Computed values

According to r2SCAN-D4//PBE0-D3(BJ), the gas-phase reaction AlMe2 → AlMe + Me (remark: not checked against measurements) has a bond dissociation enthalpy at 298 K of 199.2 kJ/mol. At the CCSD(T)//PBE0-D3(BJ) level, the gas-phase reaction ReCp(CO)2(NH3) → ReCp(CO)2 + NH3 (remark: not checked against measurements) shows a bond dissociation enthalpy at 298 K of 159.4 kJ/mol. At the CCSD(T)//PBE0-D3(BJ) level, the gas-phase reaction Sb(nPr)3 → Sb(nPr)2 + nPr shows a bond dissociation enthalpy at 298 K of 240.8 kJ/mol. According to r2SCAN-D4//PBE0-D3(BJ), the gas-phase reaction MoF3Cl2 → MoF3Cl + Cl has a bond dissociation enthalpy at 298 K of 273.3 kJ/mol. At the CCSD(T)//PBE0-D3(BJ) level, the gas-phase reaction BPhCl2 → BCl2 + Ph (remark: not checked against measurements) shows a bond dissociation enthalpy at 298 K of 496.1 kJ/mol. At the ωB97M(2)//PBE0-D3(BJ) level, the gas-phase reaction FeI2 → FeI + I (remark: a ground state's spin is unsure) shows a bond dissociation enthalpy at 298 K of 319.7 kJ/mol. According to CCSD(T)//PBE0-D3(BJ), the gas-phase reaction TiMe4 → TiMe3 + Me has a bond dissociation enthalpy at 298 K of 267.8 kJ/mol. At the PBE0-D3(BJ) level, the gas-phase reaction GeCl3(NEtMe) → GeCl2(NEtMe) + Cl shows a bond dissociation enthalpy at 298 K of 359.3 kJ/mol and a reaction entropy at 298 K and 1 bar of 144 J/(mol K).